## orthorhombic SrSnO₃ in Pnma
DFT-r2SCAN results
bulk modulus: 162 GPa

## CaHf3N4 in P63/mmc
DFT-r2SCAN results
bulk modulus: 222 GPa